Computed values

Within r²SCAN molecular dynamics, the recoil ejection of F from the surface of initially bare MgO(100), then modified (O replaced by 2 F: 0.7 per nm²) (kick along the outward normal to the F atom, which has 5 F-Mg bonds to the surface and lies 1.86 Å below the highest atom, 1.41 nm² cell at 0 K, one trajectory after a recoil of 15.3 eV) is found to have a rise of the F (at 40.03 fs) of 3.53 Å, a rise of the F (at 48.05 fs) of 4.01 Å and a rise of the F (at 57.7 fs) of 4.55 Å.

Within r²SCAN molecular dynamics, the recoil ejection of F from the surface of initially bare Al(110), then modified (added F: 4.4 per nm²) (kick along the outward normal to the F atom, which has 1 F-Al bond to the surface and is outermost, 0.90 nm² cell at 0 K, one trajectory after a recoil of 8.506 eV) is found to have a rise of the F (at 6.01 fs) of 0.54 Å, a rise of the F (at 13.02 fs) of 1.06 Å, a rise of the F (at 20.02 fs) of 1.50 Å, a rise of the F (at 30.24 fs) of 2.02 Å, a rise of the F (at 42.34 fs) of 2.53 Å and a rise of the F (at 55.81 fs) of 3.03 Å.